DFT results

Q: What does r²SCAN give for Sc2Au2Zn3 [C2/m] (-2.4% biaxial strain in the (100) plane)?
A: The calculated band gap is 0.00 eV.

Task: estimate the HSE06+D3(BJ) result for GeH4 [#15] (under an applied pressure of 2 GPa).
Answer: calculated band gap 6.12 eV

Task: estimate the SCAN result for Na3TaSe4 [#121] (constrained to the Na3TaS4 lattice).
Answer: calculated band gap 2.62 eV

Task: estimate the PBE0-1/3 result for C6H20Cl2N2O10 [C2/c] (at 3 GPa).
Answer: calculated band gap 9.68 eV